{"compound": "monoclinic ZrO2", "space_group": "P21/c", "system": "interstitial H, charge -1, atom: Zr with 1 H at 2.00 Å and 7 O at 2.07 to 2.36 Å, 2.0 Å from the defect", "method": "HSE06 ΔSCF on r2SCAN geometries", "remark": "such values missed their lab check, which had only other elements", "Zr 3d core-level shift (CLS) referenced to the ideal bulk crystal [eV]": -0.58}